r²SCAN+rVV10//rev-vdW-DF2 run on reaction Ru(CH2CHCH2)2(cod)* → Ru(CH2CHCH2)(cod)* + CH2CHCH2* on Ru(0001) precovered with 7.5 O per nm², 1.59 nm² cell, cod: 1,5-cyclooctadiene (remark: the same calculation in rev-vdW-DF2 missed its lab check on clean surfaces' barriers; the saddle is mainly another motion than the bond's breaking; the clean surface's value is doubtful) finished: energy of the transition state less that on the clean surface, both relative to the gas = 0.94 eV